Calculated properties

Formula & Case & Theory & Remark & Result \\
\hline
an isolated pair of neutral Br and Y atoms & lowest electronic state found, classical scattering by the repulsive part of the potential, by centre-of-mass energy & scalar-relativistic ωB97M-V & not checked against measurements & momentum-transfer cross section (at 100 eV) 4.95 Å²; momentum-transfer cross section (at 300 eV) 2.96 Å²; momentum-transfer cross section (at 1000 eV) 1.53 Å²; momentum-transfer cross section (at 3000 eV) 0.808 Å² \\
methylated amorphous SiO2 (a model of SiOCH), with 2.8 Si-CH3 and 1.4 OH per nm² & reaction Si(OH)(OtBu)3 → C12H27O4Si* + H* (by O-H scission, opening one of the surface's Si-O bonds; Si(OH)(OtBu)3 = tris(tert-butoxy)(hydroxy)silane), 1.45 nm² cell & r²SCAN+rVV10 & one patch of a glass that a learned potential made; the slab may have a lower form & Bader charge of the reacting Si atom at the transition state 3.34 e; Bader charge of the reacting H atom at the transition state 0.66 e \\